DFT results

1. BeZnSi2N4 (space group I-4): DFT-r2SCAN mean electron mass 0.45 m_e
2. C14 ZrAl2 (space group P63/mmc): DFT-r2SCAN spin polarisation of the current, negative for the minority spin 0.00 %, lowest plasma frequency of any direction 1.86 eV, highest plasma frequency of any direction 2.19 eV, resistivity times mean free path 41.0 10⁻¹⁶ Ω m², resistivity times mean free path, along the best axis 37.0 10⁻¹⁶ Ω m², resistivity times mean free path, along the worst axis 43.4 10⁻¹⁶ Ω m²
3. ordered Ba0.5Sr0.5O (space group R-3m), F(i): DFT-r2SCAN (remark: may include the filling of a band) binding energy of one added F atom 1.59 eV
4. Pb4Sb3 (space group R-3m): r2SCAN+rVV10 shear modulus 20 GPa, Young's modulus 51 GPa
5. Sr3AlHO4 (space group I4/mcm): DFT-r2SCAN density 4.65 g/cm³, energy above competing phases -24 meV/atom, cohesive energy 5.27 eV/atom
6. Pt3Tm5 (space group P63/mcm): DFT-r2SCAN (remark: 4f moments left out) net moment 0.00 μB/atom
7. Rh7ScBa8F40 (space group P-1): DFT-r2SCAN volume 14.3 Å³/atom
8. MnAg2GeTe4 (space group I-4): DFT-r2SCAN net moment 0.00 μB/atom
9. Hf3ZnN (space group Cmcm), (130) surface: DFT-r2SCAN surface energy 1.97 J/m2
10. NiAs-type MnSb (20-21) surface (space group P63/mmc): DFT-r2SCAN work function 4.35 eV
11. trigonal K3NaSe2O8: r2SCAN+rVV10 shear modulus 23 GPa, Young's modulus 58 GPa
12. ZnCu2SiTe2S2 (space group C2), Rh(Si): the study of a defect (r2SCAN, against HSE06's band edges) defect's formation energy in mid-gap, under the growth that favours it 2.40 eV
13. M'-TaYO4, Ca(Y): r2SCAN, against HSE06's band edges defect's deepest level, from the nearer band edge 0.89 eV, defect's acceptor level, above the valence-band top 0.89 eV, defect's classical barrier to capture 2.08 eV, peak energy of the acceptor's emission 3.40 eV
14. Zr2CrO6 (100) surface (space group P-1): r2SCAN+U+rVV10 ionization energy 6.85 eV
15. ZrHfO (space group P-31m): DFT-r2SCAN net moment 0.00 μB/atom
16. MoBa24Te15O72 (space group P3m1): r2SCAN with spin-orbit coupling share of Rashba's pattern in the conduction edge's spins in r2SCAN 0.00 %, valley splitting of the valence edge in r2SCAN 0.000 meV